Calculated properties

amorphous SiO₂ surface bearing 4.1 OH groups per nm², iodoethane adsorbed, 1.45 nm² supercell by transition-state theory on r²SCAN+rVV10 (remark: not checked against measurements; one patch of a glass that a learned potential made; the slab has a lower form) → Arrhenius parameter E_a of molecular desorption at 250 °C 0.64 eV, log10 of the attempt frequency for molecular desorption in s⁻¹ at 250 °C 16.2, log10 k_des (k_des in s⁻¹) for desorption of the intact molecule at 150 °C 8.6, log10 k_des (k_des in s⁻¹) for desorption of the intact molecule at 250 °C 10.1, log10 k_des (k_des in s⁻¹) for desorption of the intact molecule at 350 °C 11.1, log10 k_des (k_des in s⁻¹) for desorption of the intact molecule at 450 °C 11.7
Si(100)-(2×1) surface with every surface dimer terminated by one H per atom, etch step (*O)2(*SiH)SiH + H(g) → (*O)2SiH2 + *SiH• (H• breaking the Si-Si dimer bond; O inserted in two of its back bonds), 1.18 nm² surface cell by ωB97M-V//r²SCAN+rVV10 with a CCSD(T) cluster correction (remark: not checked against measurements) → energy of the product relative to the separated reactants -1.48 eV